| formula | space group | method | remark | formation energy [eV per atom] |
|---|---|---|---|---|
| Pd3Pt3Al8 | P2/m | r2SCAN+rVV10 | doubtful: it includes the strain energy of another functional's geometry | -0.75 |
| C6H8FNO2 | P41 | DFT-LDA | doubtful: it includes the strain energy of another functional's geometry | -0.42 |